formula, system, method, remark, result
a shorted capacitor of polar (Pca21) HfO2 (001) between Ta-ended TaC(111) electrodes, "8 cation planes thick, rock-salt TaC strained to fit the film, abrupt single-domain model, polarization counted from cubic fluorite", spin-polarized r2SCAN+rVV10 on geometries relaxed without spin, the same calculation in r2SCAN+rVV10 missed its lab check; includes any change in the interface's bonding, change in the electron barrier on polarization switching (pointing away from the electrode minus toward it) -0.85 eV
a shorted capacitor of polar (Pca21) Hf0.5Zr0.5O2 (001) between Mo(110) electrodes, "8 cation planes thick, ordered alloy, bcc Mo strained to fit the film, abrupt single-domain model, polarization counted from cubic fluorite, with Sc in place of all the outermost cations and 1/2 O removed for each outermost cation at its top interface, at the top electrode", TASK on r2SCAN+rVV10 geometries, the same calculation in r2SCAN+rVV10 missed its lab check; includes any change in the interface's bonding, change in the electron barrier on polarization switching (pointing away from the electrode minus toward it) 1.87 eV
short-circuited TiN(111)/wz-Al₀.₆₇Sc₀.₃₃N(0001)/TiN(111) heterostructure with each electrode terminated by its Ti plane, "8 cation planes thick, ordered alloy with zigzag chains of the rarer cation, rock-salt TiN strained to fit the film, single domain, with Ga in place of all the outermost cations at its top interface, at the top electrode", LDA on r2SCAN+rVV10 geometries, "the same calculation in r2SCAN+rVV10 missed its lab check; the electrode is strained by up to 5.6%; an interface reacted; carriers spilled into the film in r2SCAN+rVV10, so barriers and fields reflect a pinned band edge, not the interface; includes any change in the interface's bonding", change in the electron barrier on polarization switching (pointing away from the electrode minus toward it) -1.12 eV
shorted capacitor of polar (Pca21) Hf0.5Zr0.5O2 (001) on Ti-ended TiN(111) and under Nb-ended NbN(111), "8 cation planes thick, ordered alloy, rock-salt TiN and rock-salt NbN strained to fit the film, abrupt single-domain model, polarization counted from cubic fluorite, at the bottom electrode", TASK on r2SCAN+rVV10 geometries, the same calculation in r2SCAN+rVV10 missed its lab check; an electrode reconstructed; electrons in the film probably pin an interface's barrier; includes any change in the interface's bonding, change in the electron barrier on polarization switching (pointing away from the electrode minus toward it) 0.56 eV
short-circuited Ni(111)/HfO₂(111)/Ni(111) capacitor with the film in the ferroelectric Pca2_1 phase, "single-domain slab with 6 cation planes, fcc nickel strained to fit it, atomically abrupt interfaces, polarization measured from the cubic fluorite structure", LDA on r2SCAN+rVV10 geometries, the same calculation in r2SCAN+rVV10 missed its lab check; includes any change in the interface's bonding, change in the electron barrier on polarization switching (pointing away from the electrode minus toward it) -0.01 eV
wurtzite Al₀.₆₇Sc₀.₃₃N(0001) thin-film capacitor with its top and bottom Pt(111) electrodes shorted together, "8 cation planes thick, ordered alloy with zigzag chains of the rarer cation, fcc Pt strained to fit the film, single domain, with 1/3 O added for each outermost cation at its top interface, at the top electrode", PBEsol on r2SCAN+rVV10 geometries, the same calculation in r2SCAN+rVV10 missed its lab check; an interface reacted; includes any change in the interface's bonding, change in the electron barrier on polarization switching (pointing away from the electrode minus toward it) 0.54 eV
a shorted capacitor of polar (Pca21) Hf0.5Zr0.5O2 (111) between Ir(111) electrodes, "6 cation planes thick, ordered alloy, fcc Ir strained to fit the film, abrupt single-domain model, polarization counted from cubic fluorite, with 1/2 O added and 1/2 H added for each outermost cation at its top interface, at the top electrode", PBEsol on r2SCAN+rVV10 geometries, the same calculation in r2SCAN+rVV10 missed its lab check; includes any change in the interface's bonding, change in the electron barrier on polarization switching (pointing away from the electrode minus toward it) -0.31 eV
wurtzite Zn₀.₆₇Mg₀.₃₃O(0001) capacitor with N-terminated WN(0001) electrodes under short-circuit boundary conditions, "thickness 8 cation layers, zigzag-chain ordering of the minority cation, WN in the NiAs structure strained to the film's in-plane lattice, single domain, abrupt interfaces", r2SCAN+rVV10, "this method missed its lab check; an electrode reconstructed; carriers spilled into the film in r2SCAN+rVV10, so barriers and fields reflect a pinned band edge, not the interface; includes any change in the interface's bonding", change in the electron barrier on polarization switching (pointing away from the electrode minus toward it) 0.52 eV; effective screening length 0.029 Å